Calculated properties

When zirconium titanium sulfide (Zr2TiS6) (space group P-31c) is calculated with vdW-DF3-opt1 (remark: doubtful: it includes the strain energy of another functional's geometry), the formation energy per atom is -1.64 eV atom⁻¹.
When magnesium indium sulfide (MgIn2S3) (space group P-3m1) is calculated with DFT-PBEsol, the formation energy per atom is -0.75 eV atom⁻¹.
We ran DFT-PBEsol on TaRuCu3Pt (space group Cc) and found that its formation energy per atom is -0.06 eV atom⁻¹.
We ran DFT-PBEsol on the Y-Fe-Ni compound YFe3Ni2 (space group P6/mmm) and found that its formation energy per atom is -0.13 eV atom⁻¹.
We ran DFT-PBEsol on the Ta-W-Mo compound TaW5Mo4 (space group P4/mmm) and found that its formation energy per atom is -0.04 eV atom⁻¹.
We ran PET-OMat-S (machine-learned potential) on BaNbP2 (space group R-3m) and found that its formation energy per atom is -0.77 eV atom⁻¹.
We ran PET-OMAD-S (machine-learned potential) on lithium vanadium selenide (LiVSe2) (space group R3m) and found that its formation energy per atom is -0.96 eV atom⁻¹.
We ran DFT-PBEsol on the Mn-Co-Cd compound Mn2CoCd (space group F-43m) (remark: not the ground state) and found that its formation energy per atom is 0.43 eV atom⁻¹.
When the Co-Pt-Zn compound CoPt5Zn4 (space group P4/mmm) is calculated with DFT-PBEsol, the formation energy per atom is -0.45 eV atom⁻¹.
We ran DFT (r2SCAN) on MnFe2Pt2Co (space group P4/mmm) and found that its formation energy per atom is -0.39 eV atom⁻¹.
We ran DFT (LDA) on molybdenum cobalt silicide (MoCoSi) (space group Pnma) (remark: doubtful: it includes the strain energy of another functional's geometry) and found that its formation energy per atom is -0.56 eV atom⁻¹.
When HfPt2Se3Te3 (space group P31m) is calculated with rev-vdW-DF2, the formation energy per atom is -0.51 eV atom⁻¹.
We ran DFT-PBEsol on Mg4SSe2Te (space group Aem2) and found that its formation energy per atom is -1.15 eV atom⁻¹.
We ran DFT-PBEsol on HfZrW4 (space group F-43m) and found that its formation energy per atom is -0.15 eV atom⁻¹.
When SbSc3Se6 (space group P2_1/m) is calculated with rev-vdW-DF2, the formation energy per atom is -1.33 eV atom⁻¹.
We ran BEEF-vdW on the Fe-Sn compound Fe2Sn (space group P6_3/mmc) (remark: doubtful: it includes the strain energy of another functional's geometry) and found that its formation energy per atom is 0.23 eV atom⁻¹.
We ran DFT-PBEsol on the Co-Pt-Al compound Co2PtAl3 (space group Cmmm) and found that its formation energy per atom is -0.71 eV atom⁻¹.
When the Nb-Cu-Ni-Ag compound Nb8CuNi3Ag12 (space group R-3m) is calculated with BEEF-vdW (remark: doubtful), the formation energy per atom is 0.50 eV atom⁻¹.
We ran hybrid DFT (HSE06) on AlZn2SbO6 (space group R3) (remark: doubtful: it includes the strain energy of another functional's geometry) and found that its formation energy per atom is -1.90 eV atom⁻¹.
When Mg4SSe3 (space group Pmn21) is calculated with DFT (r2SCAN), the formation energy per atom is -1.52 eV atom⁻¹.
We ran DFT (r2SCAN) on titanium rhodium zinc germanide (TiRh4Zn2Ge) (space group I4mm) and found that its formation energy per atom is -0.72 eV atom⁻¹.
We ran BEEF-vdW on WMoS2Te2 (space group P-3m1) (remark: doubtful: it includes the strain energy of another functional's geometry) and found that its formation energy per atom is -0.44 eV atom⁻¹.
When the Mn-Co compound MnCo7 (space group Im-3m) is calculated with PET-OMat-S (machine-learned potential), the formation energy per atom is 0.07 eV atom⁻¹.
When C10H8N2O2S (space group P-1) is calculated with SevenNet-l3i5+D3(BJ) (machine-learned potential), the formation energy per atom is -0.10 eV atom⁻¹.